{"formula": "amorphous indium gallium oxide with an atomic In:Ga ratio of 1:2", "case": "Ga atom (with a share of the trapped electrons; neighbours O at 1.90, 1.90 and 1.91 Å; nearest metal Ga at 2.39 Å; 2.25 Å from the defect) at an O vacancy holding one H (charge -1; as H on metal; the missing O was bonded to 3 Ga; nearest metals Ga at 1.9 Å, Ga at 2.2 Å, Ga at 2.5 Å, Ga at 2.5 Å and Ga at 2.9 Å)", "xc": "LAK on r2SCAN geometries", "remark": "such values missed their lab check; a learned potential made the glass; metals trap two of the electrons, and in HSE06 such forms are almost never as stable as charge +1; includes a lasting rearrangement of the glass", "⁷¹Ga quadrupolar coupling constant C_Q [MHz]": -22.3, "ηQ": 0.31}
{"formula": "amorphous indium gallium oxide with an atomic In:Ga ratio of 1:1", "case": "Ga atom (bonded to 4 O; 3.54 Å from the defect) at an O vacancy (charge +2; the missing O was bonded to 2 In and 2 Ga; nearest metals Ga at 2.0 Å, Ga at 2.1 Å, In at 2.4 Å, In at 2.5 Å and Ga at 3.2 Å)", "xc": "LAK on r2SCAN geometries", "remark": "such values missed their lab check; a learned potential made the glass", "⁷¹Ga quadrupolar coupling constant C_Q [MHz]": -17.0}
{"formula": "amorphous InGaZnO_x (In/Ga/Zn molar ratio 2/1/1)", "case": "Ga atom (bonded to 6 O; 3.47 Å from the defect) at two interstitial H from a split H2 (charge 0; as one H on metal and a hydroxyl; the metals nearest to either H are In at 1.7 Å, Zn at 2.5 Å, Ga at 2.6 Å, In at 2.6 Å and Ga at 3.0 Å)", "xc": "LAK on r2SCAN geometries", "remark": "such values missed their lab check; a learned potential made the glass; the structure isn't a minimum in HSE06", "⁷¹Ga quadrupolar coupling constant C_Q [MHz]": -22.6}
{"formula": "amorphous Ga-Zn oxide (Ga:Zn = 1:5)", "case": "Ga atom (bonded to 4 O at 1.83 to 1.87 Å), defect-free, quenched sample 4", "xc": "HSE06 on r2SCAN geometries", "remark": "such values missed their lab check; a learned potential made the glass", "⁷¹Ga quadrupolar coupling constant C_Q [MHz]": -16.0}
{"formula": "amorphous InGaZnO_x (In/Ga/Zn molar ratio 3/2/1)", "case": "Ga atom (bonded to 4 O at 1.83 to 1.89 Å) (the lower in coupling of 2 such), defect-free, quenched sample 7", "xc": "HSE06 on r2SCAN geometries", "remark": "such values missed their lab check; a learned potential made the glass", "⁷¹Ga quadrupolar coupling constant C_Q [MHz]": -14.3}
{"formula": "amorphous InGaZnO_x (In/Ga/Zn molar ratio 1/2/1)", "case": "Ga atom (bonded to 4 O; 3.07 Å from the defect) at an O vacancy holding one H (charge -1; as H on metal; the missing O was bonded to 1 In, 1 Ga and 1 Zn; nearest metals In at 1.6 Å, Zn at 1.9 Å, Ga at 2.1 Å, Ga at 3.1 Å and Ga at 3.3 Å)", "xc": "LAK on r2SCAN geometries", "remark": "such values missed their lab check; a learned potential made the glass; it may ionize in a larger cell; metals trap two of the electrons, and in HSE06 such forms are almost never as stable as charge +1; includes a lasting rearrangement of the glass; the sign means little, as η is near 1", "⁷¹Ga quadrupolar coupling constant C_Q [MHz]": -19.9}
{"formula": "amorphous InGaZnO_x (In/Ga/Zn molar ratio 1/4/1)", "case": "Ga atom (bonded to 5 O; 3.58 Å from the defect) at interstitial H (charge +1; as a hydroxyl; nearest metals Zn at 2.4 Å, Ga at 2.6 Å, In at 2.7 Å, Ga at 2.9 Å and Ga at 3.3 Å)", "xc": "LAK on r2SCAN geometries", "remark": "such values missed their lab check; a learned potential made the glass; the sign means little, as η is near 1", "⁷¹Ga quadrupolar coupling constant C_Q [MHz]": -18.7}
{"formula": "amorphous Ga-Zn oxide (Ga:Zn = 2:1)", "case": "Ga atom (neighbours O at 1.88, 1.93, 1.96 and 2.00 Å; H at 1.72 and 1.91 Å; nearest metal Zn at 2.97 Å; 1.7 Å from the defect) at an O vacancy holding two H (charge 0; as two H on metals; the missing O was bonded to 2 Ga and 1 Zn; nearest metals Ga at 1.7 Å, Zn at 1.8 Å, Ga at 2.1 Å, Ga at 3.0 Å and Ga at 3.3 Å)", "xc": "HSE06 on r2SCAN geometries", "remark": "such values missed their lab check; a learned potential made the glass", "⁷¹Ga quadrupolar coupling constant C_Q [MHz]": -7.5, "ηQ": 0.48}
{"formula": "amorphous InGaZnO_x (In/Ga/Zn molar ratio 2/3/1)", "case": "Ga atom (bonded to 4 O; 2.50 Å from the defect) at interstitial H (charge -1; as a hydroxyl; nearest metals Ga at 2.5 Å, In at 2.7 Å, In at 2.8 Å, In at 3.0 Å and Ga at 3.0 Å)", "xc": "LAK on r2SCAN geometries", "remark": "such values missed their lab check; a learned potential made the glass; it may ionize in a larger cell; metals trap two of the electrons, and in HSE06 such forms are almost never as stable as charge +1", "⁷¹Ga quadrupolar coupling constant C_Q [MHz]": -23.2}
{"formula": "amorphous Ga2O3", "case": "Ga atom (bonded to 5 O; to 4 O without the defect; 2.49 Å from the defect) at interstitial H (charge -1; as H on metal; nearest metals Ga at 1.5 Å, Ga at 2.5 Å, Ga at 2.8 Å, Ga at 3.2 Å and Ga at 3.4 Å)", "xc": "r2SCAN", "remark": "such values missed their lab check; a learned potential made the glass; usually not the lowest form at this charge; the sign means little, as η is near 1", "⁷¹Ga quadrupolar coupling constant C_Q [MHz]": -20.7, "ηQ": 0.90}
{"formula": "amorphous gallium zinc oxide with an atomic Ga:Zn ratio of 1:2", "case": "Ga atom (bonded to 4 O at 1.83 to 1.95 Å), defect-free, quenched sample 7", "xc": "r2SCAN", "remark": "such values missed their lab check; a learned potential made the glass; the sign means little, as η is near 1", "⁷¹Ga quadrupolar coupling constant C_Q [MHz]": -12.4, "ηQ": 0.96}
{"formula": "amorphous In-Ga oxide (In:Ga = 1:5)", "case": "Ga atom (bonded to 5 O; 3.60 Å from the defect) at interstitial H (charge -1; as H on metal; nearest metals Ga at 1.6 Å, In at 2.0 Å, In at 3.3 Å, Ga at 3.4 Å and Ga at 3.5 Å)", "xc": "LAK on r2SCAN geometries", "remark": "such values missed their lab check; a learned potential made the glass; usually not the lowest form at this charge; the sign means little, as η is near 1", "⁷¹Ga quadrupolar coupling constant C_Q [MHz]": -21.4}
{"formula": "amorphous gallium zinc oxide with an atomic Ga:Zn ratio of 5:1", "case": "Ga atom (bonded to 4 O at 1.82 to 1.88 Å), defect-free, quenched sample 4", "xc": "r2SCAN", "remark": "such values missed their lab check; a learned potential made the glass", "⁷¹Ga quadrupolar coupling constant C_Q [MHz]": 14.0, "ηQ": 0.26}
{"formula": "amorphous InGaZnO4 (cooled at 3 K/ps)", "case": "Ga atom (bonded to 4 O; 3.53 Å from the defect) at an O vacancy holding one H (charge -1; as H on metal; the missing O was bonded to 2 In and 2 Zn; nearest metals In at 1.7 Å, Zn at 1.9 Å, In at 2.1 Å, Zn at 2.4 Å and Ga at 3.4 Å)", "xc": "HSE06 on r2SCAN geometries", "remark": "such values missed their lab check; a learned potential made the glass; it may ionize in a larger cell; metals trap two of the electrons, and in HSE06 such forms are almost never as stable as charge +1; the sign means little, as η is near 1", "⁷¹Ga quadrupolar coupling constant C_Q [MHz]": -31.6}
{"formula": "amorphous indium gallium oxide with an atomic In:Ga ratio of 2:1", "case": "Ga atom (bonded to 4 O; 3.37 Å from the defect) at interstitial H (charge -1; as H on metal; nearest metals Ga at 1.6 Å, In at 2.5 Å, In at 2.8 Å, In at 3.0 Å and Ga at 3.2 Å)", "xc": "HSE06 on r2SCAN geometries", "remark": "such values missed their lab check; a learned potential made the glass; usually not the lowest form at this charge", "⁷¹Ga quadrupolar coupling constant C_Q [MHz]": 28.3}
{"formula": "amorphous In-Ga oxide (In:Ga = 3:1)", "case": "Ga atom (with a share of the trapped electrons; neighbours O at 1.88, 1.88 and 1.93 Å; nearest metal Ga at 2.56 Å; 1.51 Å from the defect) at an O vacancy (charge 0; the missing O was bonded to 2 In and 2 Ga; nearest metals Ga at 1.5 Å, Ga at 1.7 Å, In at 2.5 Å, In at 2.7 Å and In at 3.6 Å)", "xc": "LAK on r2SCAN geometries", "remark": "such values missed their lab check; a learned potential made the glass", "⁷¹Ga quadrupolar coupling constant C_Q [MHz]": 23.1, "ηQ": 0.73}
{"formula": "amorphous InGaZnO_x (In/Ga/Zn molar ratio 3/1/2)", "case": "Ga atom (bonded to 4 O; 3.65 Å from the defect) at an O vacancy holding two H (charge 0; as two H on metals; the missing O was bonded to 1 In and 2 Zn; nearest metals Zn at 2.0 Å, In at 2.0 Å, Zn at 2.3 Å, In at 3.2 Å and Ga at 3.5 Å)", "xc": "r2SCAN", "remark": "such values missed their lab check; a learned potential made the glass", "⁷¹Ga quadrupolar coupling constant C_Q [MHz]": 13.4, "ηQ": 0.65}
{"formula": "amorphous In-Ga-Zn oxide (In:Ga:Zn = 1:1:2)", "case": "Ga atom (bonded to 4 O; 3.46 Å from the defect) at an O vacancy holding one H (charge -1; as H on metal; the missing O was bonded to 2 Ga and 1 Zn; nearest metals Ga at 1.5 Å, Ga at 1.7 Å, Zn at 2.1 Å, Zn at 3.2 Å and Zn at 3.4 Å)", "xc": "LAK on r2SCAN geometries", "remark": "such values missed their lab check; a learned potential made the glass; metals trap two of the electrons, and in HSE06 such forms are almost never as stable as charge +1", "⁷¹Ga quadrupolar coupling constant C_Q [MHz]": 11.2}
{"formula": "amorphous Ga-Zn oxide (Ga:Zn = 1:1)", "case": "Ga atom (bonded to 4 O; 3.06 Å from the defect) at interstitial H (charge -1; as H on metal; nearest metals Zn at 1.7 Å, Zn at 1.8 Å, Ga at 3.0 Å, Ga at 3.1 Å and Ga at 3.1 Å)", "xc": "HSE06 on r2SCAN geometries", "remark": "such values missed their lab check; a learned potential made the glass; usually not the lowest form at this charge", "⁷¹Ga quadrupolar coupling constant C_Q [MHz]": -17.9}
{"formula": "amorphous InGaZnO_x (In/Ga/Zn molar ratio 1/1/4)", "case": "Ga atom (bonded to 4 O; 3.76 Å from the defect) at an O vacancy (charge +2; the missing O was bonded to 4 Zn; nearest metals Zn at 1.9 Å, Zn at 2.0 Å, Zn at 2.2 Å, Zn at 2.5 Å and Zn at 3.4 Å)", "xc": "LAK on r2SCAN geometries", "remark": "such values missed their lab check; a learned potential made the glass; includes a lasting rearrangement of the glass", "⁷¹Ga quadrupolar coupling constant C_Q [MHz]": -10.6}
{"formula": "amorphous In-Ga-Zn oxide (In:Ga:Zn = 1:3:6)", "case": "Ga atom (bonded to 4 O; 3.95 Å from the defect) at interstitial H (charge +1; as a hydroxyl; nearest metals Zn at 2.5 Å, Zn at 2.5 Å, Zn at 2.6 Å, Ga at 3.1 Å and In at 3.6 Å)", "xc": "LAK on r2SCAN geometries", "remark": "such values missed their lab check; a learned potential made the glass; includes a lasting rearrangement of the glass", "⁷¹Ga quadrupolar coupling constant C_Q [MHz]": 15.3}
{"formula": "amorphous InGaZnO_x (In/Ga/Zn molar ratio 2/1/3)", "case": "Ga atom (bonded to 5 O; to 4 O without the defect; 3.41 Å from the defect) at interstitial H (charge -1; as a hydroxyl; nearest metals Zn at 2.4 Å, Ga at 2.5 Å, Ga at 2.5 Å, Ga at 2.6 Å and Zn at 3.3 Å)", "xc": "HSE06 on r2SCAN geometries", "remark": "such values missed their lab check; a learned potential made the glass; metals trap two of the electrons, and in HSE06 such forms are almost never as stable as charge +1; includes a lasting rearrangement of the glass", "⁷¹Ga quadrupolar coupling constant C_Q [MHz]": 16.4}
{"formula": "amorphous InGaZnO_x (In/Ga/Zn molar ratio 3/1/1)", "case": "Ga atom (bonded to 4 O; 3.19 Å from the defect) at interstitial H (charge -1; as H on metal; nearest metals In at 1.8 Å, In at 2.0 Å, Ga at 3.2 Å, Zn at 3.3 Å and Ga at 3.5 Å)", "xc": "r2SCAN", "remark": "such values missed their lab check; a learned potential made the glass; usually not the lowest form at this charge", "⁷¹Ga quadrupolar coupling constant C_Q [MHz]": 15.7, "ηQ": 0.72}